First-principles data

[r²SCAN+rVV10] initially clean TiN(100) after adsorption of 5.6 O atoms per nm², 0.71 nm² cell (remark: a rebuilt layer, which a real surface needn't reach; from a provisional projection): mean ICOHP for O-Ti pairs where the added O binds to 2 Ti = -6.20 eV, ⟨ICOBI⟩(O–Ti), added O, CN_Ti = 2 = 0.96